Simulation summary

ScKTeSe in No. 160 (at 600 K) was studied in r²SCAN+rVV10, where its lattice thermal conductivity along the a axis within a single 100 nm grain equals 1.8 W m⁻¹ K⁻¹, its grain-interior phonon thermal conductivity parallel to b at 100 nm grain size equals 1.8 W m⁻¹ K⁻¹ and its intragrain lattice thermal conductivity along c for a grain size of 100 nm equals 1.1 W m⁻¹ K⁻¹.
EuRbSiS₄ in No. 19 (at 600 K) was studied in r²SCAN+rVV10, where its lattice thermal conductivity along the a axis within a single 100 nm grain equals 0.47 W m⁻¹ K⁻¹, its grain-interior phonon thermal conductivity parallel to b at 100 nm grain size equals 0.52 W m⁻¹ K⁻¹ and its intragrain lattice thermal conductivity along c for a grain size of 100 nm equals 0.25 W m⁻¹ K⁻¹.
AlPt₂Ti₂Sb in No. 122 (at 300 K) was studied in r2SCAN, where its lattice thermal conductivity along the a axis within a single 100 nm grain equals 6.7 W m⁻¹ K⁻¹, its grain-interior phonon thermal conductivity parallel to b at 100 nm grain size equals 6.7 W m⁻¹ K⁻¹ and its intragrain lattice thermal conductivity along c for a grain size of 100 nm equals 5.9 W m⁻¹ K⁻¹.
Within r2SCAN, Mn₂Ba₂As₂O in No. 12 (at 600 K) is found to have a lattice thermal conductivity along the a axis within a single 100 nm grain of 1.6 W m⁻¹ K⁻¹, a grain-interior phonon thermal conductivity parallel to b at 100 nm grain size of 1.4 W m⁻¹ K⁻¹ and an intragrain lattice thermal conductivity along c for a grain size of 100 nm of 1.1 W m⁻¹ K⁻¹.
NiGeF₆ in No. 163 (at 300 K) was studied in r²SCAN+U, where its lattice thermal conductivity along the a axis within a single 100 nm grain equals 5.2 W m⁻¹ K⁻¹, its grain-interior phonon thermal conductivity parallel to b at 100 nm grain size equals 5.2 W m⁻¹ K⁻¹ and its intragrain lattice thermal conductivity along c for a grain size of 100 nm equals 7.4 W m⁻¹ K⁻¹.
Within r²SCAN+U, CoNi₂AgF₈ in No. 65 (at 300 K) is found to have a lattice thermal conductivity along the a axis within a single 100 nm grain of 3.9 W m⁻¹ K⁻¹, a grain-interior phonon thermal conductivity parallel to b at 100 nm grain size of 3.5 W m⁻¹ K⁻¹ and an intragrain lattice thermal conductivity along c for a grain size of 100 nm of 4.2 W m⁻¹ K⁻¹.
In₅CuS₈ in No. 5 (at 600 K) was studied in r2SCAN, where its lattice thermal conductivity along the a axis within a single 100 nm grain equals 1.4 W m⁻¹ K⁻¹, its grain-interior phonon thermal conductivity parallel to b at 100 nm grain size equals 1.6 W m⁻¹ K⁻¹ and its intragrain lattice thermal conductivity along c for a grain size of 100 nm equals 1.3 W m⁻¹ K⁻¹.
DyCrTeO6 in P-31c (at 600 K) was studied in r²SCAN+U, where its lattice thermal conductivity along the a axis within a single 100 nm grain equals 4.5 W m⁻¹ K⁻¹, its grain-interior phonon thermal conductivity parallel to b at 100 nm grain size equals 4.5 W m⁻¹ K⁻¹ and its intragrain lattice thermal conductivity along c for a grain size of 100 nm equals 3.6 W m⁻¹ K⁻¹.